{"compound": "In2Ga3Al2Sb7", "space_group": "Imm2", "system": "neutral Ga vacancy (site 1 of 3), 28-atom cell", "method": "HSE06 hybrid DFT", "remark": "doubtful", "calculated widest gap near the Fermi level [eV]": 0.490}
{"compound": "Sr2HfS4", "space_group": "Pbam", "method": "PET-MAD-S 1.6 (machine-learned potential)", "bulk modulus [GPa]": 59}
{"compound": "ZrMoGe", "space_group": "Pnma", "method": "DFT-LDA", "density of states within about 0.4 eV of the Fermi level [states/eV per atom]": 0.498}
{"compound": "K2TaSnO6", "space_group": "No. 225", "method": "HSEsol", "density of states within about 0.4 eV of the Fermi level [states/eV per atom]": 0.408}
{"compound": "KTlO2", "space_group": "No. 166", "method": "HSE06 hybrid DFT", "calculated smallest direct gap [eV]": 2.222}
{"compound": "NaBa3TaO6", "space_group": "No. 167", "method": "r2SCAN meta-GGA", "lattice constant a [Å]": 10.30, "lattice constant c [Å]": 11.94}
{"compound": "Y2MnAsO8", "space_group": "No. 119", "system": "(100) surface plane, 3.5 Å slab", "method": "HSE06 hybrid DFT", "electron affinity [eV]": 4.16}
{"compound": "NiWO4", "space_group": "P2/c", "system": "Pd substituting for Ni, 25% Pd", "method": "GW (G0W0@r²SCAN)", "remark": "not the ground state; doubtful: the run may have ended in a false, metastable or unconverged electronic or spin state", "calculated widest gap near the Fermi level [eV]": 1.980, "calculated gap between filled and empty levels [eV]": 1.980, "experimental value": "undoped NiWO4 (wolframite, P2/c): band gap = 2.97 eV"}
{"compound": "NiAg5Au2In16", "space_group": "No. 23", "method": "DFT (PBEsol)", "formation energy [eV per atom]": -0.09}
{"compound": "Sc3AlO6", "space_group": "No. 36", "method": "DD-r²SCANH", "calculated widest gap near the Fermi level [eV]": 7.054, "calculated gap between filled and empty levels [eV]": 7.054}
{"compound": "Pd2Co2Ni2Ge3", "space_group": "No. 38", "method": "r2SCAN meta-GGA", "volume [Å³ per atom]": 13.1}
{"compound": "AgCuZn2", "space_group": "No. 119", "system": "(100) surface plane, 9.3 Å slab", "method": "r2SCAN meta-GGA", "remark": "doubtful", "density of states within about 0.2 eV of the Fermi level [states/eV per atom]": 0.310}
{"compound": "Al2O3", "space_group": "No. 14", "system": "(001) surface plane, 10.1 Å slab", "method": "r²SCAN+D3(BJ)-ATM", "ionization potential [eV]": 7.78}
{"compound": "Mn2CuAs2O8", "space_group": "No. 2", "method": "HSE12", "net magnetic moment [μB per atom]": 0.85}
{"compound": "Cd2HgO3", "space_group": "Cm", "system": "neutral Hg vacancy, 30-atom cell", "method": "r2SCAN meta-GGA", "remark": "doubtful: the moment doesn't fit the electron count, so bands are partly filled on this k-mesh", "net spin moment of the cell [μB]": 1.886, "largest spin moment on one atom [μB]": 0.264}
{"compound": "Li2UN2", "space_group": "No. 164", "system": "(10-11) surface plane, 10.5 Å slab", "method": "DFT-LDA", "remark": "doubtful: it includes the strain energy of another functional's geometry", "surface energy [J/m²]": 1.16}
{"compound": "HfIrCu4", "space_group": "No. 216", "system": "Co_Ir, 1 out of 4", "method": "DFT-LDA", "substitution energy [eV]": 1.27}
{"compound": "Ag2CdSiS3Se", "space_group": "No. 8", "system": "As_Se, 1 out of 4", "method": "HSE06 hybrid DFT", "remark": "doubtful: it includes the strain energy of another functional's geometry", "substitution energy [eV]": 1.65}
{"compound": "LuNiPb", "space_group": "No. 189", "method": "HSE06 hybrid DFT", "calculated band gap [eV]": 0.00}
{"compound": "Ca2PdCuP2", "space_group": "No. 187", "system": "Mg_Ca, 1 out of 18", "method": "r2SCAN meta-GGA", "remark": "doubtful", "substitution energy [eV]": 1.80}
{"compound": "ScU3Re8", "space_group": "P3m1", "method": "DFT (PBEsol)", "net magnetic moment [μB per atom]": 0.12}
{"compound": "InGa6P2As5", "space_group": "Imm2", "system": "neutral As vacancy (site 1 of 5), 28-atom cell, from the pure elements", "method": "r²SCAN+D3(BJ)-ATM", "formation energy [eV]": 2.86}
{"compound": "MgGa2HfO6", "space_group": "R3", "method": "MACE-MPA-0 (machine-learned potential)", "formation energy [eV per atom]": -2.63}
{"compound": "CaLaSi2", "system": "thin film exposing the (001) face, ≈13-Å-thick layer, indices in the ordered crystal's lattice basis", "method": "r2SCAN meta-GGA", "density of states within about 0.2 eV of the Fermi level [states/eV per atom]": 0.425}